crystal & space group & case & functional & remark & result \\
\hline
ordered YTa0.5Nb0.5O4 & #5 & - & SevenNet-0 (machine-learned potential) & - & mean atomic volume 12.7 Å3/atom \\
face-centered cubic Ir(311) surface & - & 6.9 Å thin film & r2SCAN+SOC & doubtful: it includes the strain energy of another functional's geometry & E_surf 3.06 J m⁻² \\